Calculated properties

[hybrid DFT (HSE06)] Mg₂RhGa (P6₃/mmc), Al-on-Ga substitution, 1/8 substitution (remark: doubtful: it includes the strain energy of another functional's geometry): substitution energy = -0.12 eV
[r²SCAN+D3(BJ)-ATM] B₃N₂P (I-4m2), (100) face, 6.9-Å-thick slab: surface energy σ = 1.49 J/m^2
[DFT (r2SCAN)] TiTa₂Sb (P4₂/mmc): lattice parameter along the a axis = 5.289 Å, c lattice constant = 5.189 Å
[r²SCAN+D3(BJ)-ATM] TiAgAl₂ (P4mm), neutral vacant Ag site, relative to the pure elements, supercell of 32 atoms: E_form = 0.98 eV